Computed values

According to PET-OMat-S (machine-learned potential), rhombohedral ordered PbS0.5Se0.5 (R-3m) (remark: without LO-TO splitting) has a highest optical phonon frequency at Γ of 182 cm^-1.
According to PET-MAD-S 1.6 (machine-learned potential), rhombohedral MoRuN2 (R-3m) (remark: without LO-TO splitting) has a highest optical phonon frequency at Γ of 731 cm^-1.
According to MACE-MPA-0 (machine-learned potential), Zr3GeO8 (P2/m) (remark: without LO-TO splitting) has a highest optical phonon frequency at Γ of 732 cm^-1.
According to PET-MAD-S 1.6 (machine-learned potential), tetragonal NbHfC2 (P4/mmm) (+1.6% biaxial strain in the (100) plane) (remark: without LO-TO splitting) has a highest optical phonon frequency at Γ of 574 cm^-1.